Simulation summary

HfZrO4 (space group Pc), W on Hf's site next to interstitial H, polar orthorhombic phase, Hf and Zr in alternate (001) planes, charge +1, spin 1, about C1 symmetry, nucleus: Hf with 7 O at 2.04 to 2.26 Å, 3.48 Å from the atom with the most spin | PBEsol on HSE06 geometries (remark: hardly checked against measurements for such a metal; the isotropic part lacks core polarization) | isotropic hyperfine coupling constant of ¹⁷⁷Hf: 7.16 MHz | dipolar ¹⁷⁷Hf hyperfine coupling constant T (A∥ = a_iso + 2T): 0.39 MHz
monoclinic HfO2 (space group P21/c), W on Hf's site next to interstitial H, charge -1, spin 1, about C1 symmetry, nucleus: Hf with 7 O at 2.03 to 2.27 Å, 3.3 Å from the atom with the most spin | DD-PBE0 on HSE06 geometries (remark: hardly checked against measurements for such a metal; the isotropic part lacks core polarization) | isotropic hyperfine coupling constant of ¹⁷⁷Hf: 12.5 MHz | dipolar ¹⁷⁷Hf hyperfine coupling constant T (A∥ = a_iso + 2T): 0.36 MHz
hafnon (HfSiO₄), Co replacing Hf, charge +1, spin 3, about C1 symmetry, nucleus: Hf with 8 O at 2.07 to 2.28 Å, 3.87 Å from the atom with the most spin | DD-PBE0 on HSE06 geometries (remark: hardly checked against measurements for such a metal; a lower, rearranged state exists; the ground state is unsure; the isotropic part lacks core polarization) | isotropic hyperfine coupling constant of ¹⁷⁷Hf: -3.10 MHz | dipolar ¹⁷⁷Hf hyperfine coupling constant T (A∥ = a_iso + 2T): -0.11 MHz